Calculated properties

| Compound | Space group | Case | Method | Remark | Result |
|---|---|---|---|---|---|
| free-standing HfO2 slab (parent phase: polar orthorhombic Pca21, orientation: (010), cation layers: 6) | - | polar axis: c, supercell: 1x2, adsorbates: none | r²SCAN+rVV10 | not checked against measurements | longitudinal surface stress along the 5.04 Å edge of the surface cell (negative if compressive) -2.22 N/m; tension-positive surface stress at right angles to the cell's 5.04 Å side 1.19 N/m; absolute shear surface stress along the 5.04 Å lattice vector 0.01 N/m |
| F loss from SiF2I* to give SiFI* and F* on the Si-terminated (10-11) facet of hexagonal-phase MoSi2 | - | - | harmonic transition-state theory on rev-vdW-DF2 | this method missed its lab check on barriers | log10 of the forward rate coefficient in s⁻¹ at 200 °C 9.6; log10 of the forward rate coefficient in s⁻¹ at 300 °C 10.0; log10 of the forward rate coefficient in s⁻¹ at 400 °C 10.4 |
| reaction C2* → 2 C* on Si-terminated HfSi(210) (axes b < c < a) | - | - | harmonic transition-state theory on rev-vdW-DF2 | this method missed its lab check on barriers; the surface itself rearranges; the saddle has no imaginary mode on a rigid slab; a lower minimum than the products' lies just after the saddle | log10(k_rev/s⁻¹) at 300 °C, per site at unit coverages 9.9 |
| interstitial Ir in amorphous TaB2 | - | optimized from starting points in the largest free-volume pockets, avg. over sites | r2SCAN | a learned potential made the glass | Q_B(Ir) at the TS of the lowest-E_a hop -0.91 e; volume assigned to iridium by Bader partitioning at the transition state of the lowest-activation-energy hop 17.8 Å3; m_Ir at the transition state (TS) of the lowest-barrier hop 0.0 μ_B; Ir nearest-neighbor distance in the transition state of the easiest hop 2.09 Å |
| polar orthorhombic Hf0.5Zr0.5O2 (space group 29) with a cation-site Si fraction of 3.12% | - | stress-free, one Zr16Hf15SiO64 SQS, most favourable unconstrained ferroelectric reversal path identified in a cell of 32 f.u. | PBEsol | not checked against measurements | ferroelectric switching barrier 19.2 meV per formula unit |
| layer-ordered wurtzite AlN with B on 25% of cation sites, all in every second (0001) cation layer | - | Al36B12N48 supercell, cell shape and volume relaxed to zero stress | LDA | - | ε_⊥^S (static, E ⊥ c) 9.40; ε_∥(0) for E ∥ c at fixed strain 9.94 |
| gaseous VOF | - | name: fluorooxovanadium | ωB97X-D3(BJ) | - | V-O internuclear distance 1.583 Å; V-F internuclear distance 1.835 Å; bond angle ∠(F–V–O) 150 degrees |
| Ag5Pb2O6 | P-31m, #162 | structure optimized with r2SCAN | LAK + Boltzmann transport with a constant relaxation time | the same calculation in r2SCAN missed its lab check on Hall coefficients for a constant mean free path | normal Hall coefficient at 295 K (low field along a, negative for n-type conduction) -7.28 ×10⁻¹⁰ m³/C; 295 K low-field ordinary Hall coefficient (B along c, electrons negative, holes positive) -12.7 ×10⁻¹⁰ m³/C; ordinary Hall effect (OHE) coefficient averaged over orientations at 295 K (weak field, negative for electrons) -9.09 ×10⁻¹⁰ m³/C |
| amorphous mixed oxide of indium, gallium and zinc in the atomic proportions 5:1:6 | - | Zn atom (bonded to 4 O; to 5 O without the defect; 3.64 Å from the defect) at interstitial H (charge -1; as H on metal; nearest metals Zn at 1.6 Å, Zn at 1.7 Å, In at 2.7 Å, In at 3.4 Å and Ga at 3.6 Å) | r2SCAN | such values missed their lab check; a learned potential made the glass; usually not the lowest form at this charge; includes a lasting rearrangement of the glass | ⁶⁷Zn C_Q -24.8 MHz; η (EFG) 0.89 |
| Et2O adsorbed on hydroxylated α-Al2O3(0001), with 15.3 bridging OH per nm² | - | coverage 0.73 per nm², intact | r²SCAN+rVV10 | not checked against measurements | adsorbate binding energy E_b (more negative = stronger binding) -0.70 eV |
| MoCl5 adsorbed on the clean NiSi(010) surface, indexed in the Pnma setting with b shortest | - | not dissociated, surface concentration 0.89E14 cm-2 | r²SCAN+rVV10 | not checked against measurements; partly dissociated, with a bond stretched by over 18%; the thin slab distorts; the surface is metastable, as it has a lower form; at best metastable, as a reacted form is lower in r2SCAN+rVV10 | adsorbate binding energy E_b (more negative = stronger binding) -4.59 eV |
| Ru(0001) slab with a (2×2) O_hcp adlayer at ¼ ML and 7.9 added F adatoms per nm² | - | reaction HF(g) → F(surface) + 1/2 H2(g), surface area of 1.01 nm² per cell | r²SCAN+rVV10 | this method missed its lab check | average ΔE of reaction over the coverage range from zero to the present coverage -0.33 eV |
| Al4Ca | I4/mmm, #139 | no deviation from stoichiometry | r²SCAN + transition-state theory with r²SCAN vibrations | this method missed its lab check on diffusion in compounds; a lower path may exist | activation energy for net-transport (non-tracer) diffusion of Al along the c axis at 300 °C 1.00 eV; lg D of Al parallel to c at 100 °C, mass-transport diffusivity rather than tracer diffusivity, D in cm² s⁻¹ -16.2; lg D of Al parallel to c at 300 °C, mass-transport diffusivity rather than tracer diffusivity, D in cm² s⁻¹ -11.6; lg D of Al parallel to c at 400 °C, mass-transport diffusivity rather than tracer diffusivity, D in cm² s⁻¹ -10.2; D_0 of Al for net transport (not tracer), ∥ c 0.002 cm²/s; V_a of D_Al parallel to the c-axis (net-transport diffusivity, not tracer) -0.05 atomic volumes |
| isolated neutral Si–Ag diatomic system | - | lowest state found, repulsive part of V(R), classical collision of moving Si with stationary Ag, lab-frame projectile energy | scalar-relativistic r²SCAN | not checked against measurements | nuclear stopping cross section at 126 eV 151 eV Å²; nuclear stopping cross section at 378 eV 284 eV Å²; nuclear stopping cross section at 1260 eV 481 eV Å²; nuclear stopping cross section at 3781 eV 694 eV Å² |
| gaseous CClBr2 | - | name: dibromochloromethyl radical | ωB97X-D3(BJ) | - | C-Cl internuclear distance 1.695 Å; centre-to-ligand C–Br distance 1.857 Å; angle subtended at C by two Br atoms 118 degrees; bond angle ∠(Br–C–Cl) 118 degrees |
| amorphous InGaZnO4 generated with a cooling rate of 270 K/ps | - | O atom (bonded to 1 In, 1 Ga and 1 Zn; 4.00 Å from the defect) at an O vacancy (charge 0; the missing O was bonded to 2 In and 2 Zn; nearest metals Zn at 1.7 Å, In at 1.9 Å, In at 2.1 Å, Zn at 2.6 Å and Zn at 3.2 Å) | r2SCAN | such values missed their lab check; a learned potential made the glass | C_Q (e²qQ/h) of ¹⁷O 4.79 MHz; η (EFG) 0.40 |
| the gas-phase dissociation TaF5(PMe3)⁻ → TaF4(PMe3)⁻ (as loosely held pieces) + F | - | - | ωB97M-V//ωB97X-D3(BJ) | not checked against measurements | dissociation energy (T = 0 K) 5.60 eV |
| the reactant complex of the gas-phase abstraction Ru(C6H6)(chd) + CH3 → Ru(cyclo[CH2CHCHCHCHCH])(C6H6) + CH4 | - | doublet; chd: 1,3-cyclohexadiene | PBE0-D3(BJ)//ωB97X-D3(BJ) | not checked against measurements | H − H(separated reactants) at 298 K -4.4 kJ/mol |
| isolated neutral Ni–Cd diatomic system | - | in the lowest electronic state located | scalar-relativistic r²SCAN | - | ε_HOMO(R = 0.3 Å) -5.68 eV; ε_HOMO(R = 0.35 Å) -4.80 eV; ε_HOMO(R = 0.4 Å) -6.01 eV; ε_HOMO(R = 0.45 Å) -6.12 eV; ε_HOMO(R = 0.5 Å) -5.25 eV; ε_HOMO(R = 0.6 Å) -5.03 eV |
| N adatom on clean RuO2(110) | - | θ = 0.85 nm⁻² | rev-vdW-DF2 | the same calculation in r2SCAN+rVV10 missed its lab check; at best metastable, as a reacted form is lower in r2SCAN+rVV10 | adsorbate binding energy E_b (more negative = stronger binding) -4.00 eV; E_ad referenced to 0.5 N2 1.16 eV |
| initially bare Ir(111), after adsorbing 3.9 S per nm² | - | 0.76 nm² cell | r²SCAN+rVV10 | from a provisional projection | baseline mean ICOHP per surviving Ir–Ir back bond, prior to modification, surface Ir that goes on to bond 1 added S -1.53 eV; final-state average ICOHP of the unbroken back bonds to Ir of surface Ir atoms having 1 added S neighbors -1.40 eV |
| amorphous In-Ga-Zn oxide (In:Ga:Zn = 4:2:3) | - | In atom (bonded to 6 O at 2.12 to 2.25 Å), defect-free, quenched sample 1 | r²SCAN with semicore states | such values missed their lab check, which had only other elements; a learned potential made the glass | QCC C_Q for In-115 185 MHz |
| alpha-quartz SiO2 | - | F at the O position complexed with F at the O position, charge +1, spin 1/2, about C1 symmetry, nucleus: Si with 2 O at 1.58 Å and 2 F at 1.59 to 1.86 Å, 2.84 Å from the atom with the most spin | HSE06 | this charge is never the stable one; the isotropic part lacks core polarization | weakest principal silicon-29 hyperfine coupling -124 MHz; ²⁹Si hyperfine parameter A_2 (principal values ordered by magnitude) -125 MHz; silicon-29 hyperfine interaction along the principal axis of strongest coupling -167 MHz |
| amorphous In-Ga oxide (In:Ga = 1:2) | - | O atom (bonded to 1 In and 3 Ga; 3.58 Å from the defect) at an O vacancy (charge 0; the missing O was bonded to 1 In and 2 Ga; nearest metals Ga at 1.6 Å, Ga at 1.7 Å, In at 2.2 Å, In at 3.3 Å and Ga at 3.5 Å) | HSE06 on r²SCAN geometries | such values missed their lab check; a learned potential made the glass | C_Q (e²qQ/h) of ¹⁷O 4.89 MHz |